Computed values

| Formula | Space group | Method | net magnetic moment μ [Bohr magnetons per atom] |
|---|---|---|---|
| Zn3Sc2N4 | P63/mmc | DFT (r2SCAN) | 0.00 |